First-principles data

Within r2SCAN meta-GGA, orthorhombic CuIrB in Fdd2, orthorhombic (slab: large) (remark: +0.72 eV on another face) is found to have a r²SCAN relative adsorption energy ΔΔE_ads(H2O − NH3) of 0.38 eV.